SnMoS4 [Imma]
functional: SCAN
cell volume per atom: 22.3 Å³ per atom